Computed values

compound, system, theory, remark, result
α-cristobalite SiO2(101) surface with a single-silanol density of 4.9 nm⁻², "reaction O-Hf(NEt2)3* + H2O + H2O → O-Hf(NEt2)2(OH)* + HNEt2 + H2O (co-reactant's ligand exchange; following O-H* + Hf(NEt2)4 → O-Hf(NEt2)3* + HNEt2; the grafted Hf is bonded to one O and one OH of the surface), 1.63 nm² supercell", HSE06-D3(BJ)//r2SCAN+rVV10, not checked against measurements, "binding energy of both co-adsorbed molecules before reaction, negative if bound -1.13 eV; energy of the separated products relative to the separated reactants, at the best site found -0.56 eV"
"a 4-atom Ru cluster on bare CoSi2(111), ending in a Si-Co-Si trilayer", unreacted with the surface, r2SCAN+rVV10, this method missed its lab check; its magnetic state differs between methods; the flat form isn't level, energy of the heaped or upright form less the flat-lying form 6.12 eV
SiH2I2* → SiHI2* + H* on the Si-terminated tetragonal WSi2(112) surface, -, harmonic transition-state theory on RPBE//rev-vdW-DF2, -, "log10 of the reverse rate coefficient in s⁻¹ per surface site at 300 °C, for unit coverages of the reacting species -0.4; log10 γ at 300 °C, γ = reaction probability per gas-surface collision -8.3"
gas-phase dissociation ZnEt(nPr) → ZnEt + nPr, -, CCSD(T)//ωB97X-D3(BJ), not checked against measurements, energy required to break the bond at T = 0 K 2.99 eV
polar Pca2₁ phase of HfO2 with 3.12 cat.% Sr and compensating vacancies on 1.56% of O sites, "Hf31SrO63 SQS (one configuration), (001) film, in-plane strain -3% biaxial, single domain, long axis labelled 1, polarization axis labelled 3 with its sense taken from the fluorite parent", PBEsol, not checked against measurements; functionals disagree widely, piezoelectric modulus e33 -0.53 C/m2
aqueous-phase ligand substitution step [Cu(H2O)6]²⁺ + CH5N ⇄ [Cu(CH5N)(H2O)5]²⁺ + H2O, "ligand, in any protonation state: methylamine", PBE0-D3(BJ)/SMD//B3LYP-D4 with no outer waters, the same calculation in ωB97M-V/SMD missed its lab check; the method's mean absolute error on like measurements is 8.8 log units, log₁₀ K_bind (25 °C) 8.1
wurtzite AlN co-doped with Mg (8.33% of cation sites) and Sn (8.33% of cation sites), "stress-free, Al40Mg4Sn4N48 SQS supercell, one configuration", LDA, -, "static dielectric tensor component ε11 = ε22 at constant strain (3 ∥ c) 8.55; low-frequency dielectric constant for E ∥ c, clamped cell 10.36"
a-InGaZnO (In:Ga:Zn = 1:3:6), "O atom (bonded to 1 Ga and 3 Zn; 2.73 Å from the defect) at an O vacancy (charge +2; the missing O was bonded to 1 Ga and 3 Zn; nearest metals Zn at 1.9 Å, Zn at 2.4 Å, Ga at 2.8 Å, Zn at 3.0 Å and Zn at 3.1 Å)", r2SCAN, "not checked against measurements; a learned potential made the glass; without the cell's charged background, about 0.2 eV higher per unit of positive charge; with the core hole its sign may differ", initial-state O 1s core-level binding energy shift relative to the O average in the defect-free film 0.01 eV; initial-state oxygen 1s core-electron binding energy minus that of the same atom without the defect 0.02 eV